Simulation summary

## interstitial C at the metastable form of the coincidence interface of Si-terminated NiSi2(111) with N-terminated TiN(111), most stable site, one solute atom per 0.88 nm², matched at 7:12 surface cells, rotated by 10.9°, TiN strained by -2.8% and -2.8%
r2SCAN results
remark: an idealized interface, with no sites tried inside the TiN; the clean interface may be only metastable
solute-to-nearest-N distance for the C solute: 1.29 angstrom
net Bader charge of the C solute: -0.12 e
V_Vor(C solute): 10.5 Å3

## C at the Ru(0001)/N-terminated wurtzite AlN(000-1) coincidence interface, most stable site, one solute atom per 0.76 nm², matched at 4:3 surface cells, rotated by 30°, AlN strained by 0.5% and 0.5%
r2SCAN results
remark: an idealized interface, with no sites tried inside the AlN
solute-to-nearest-N distance for the C solute: 1.40 angstrom
net Bader charge of the C solute: -0.18 e
V_Vor(C solute): 8.7 Å3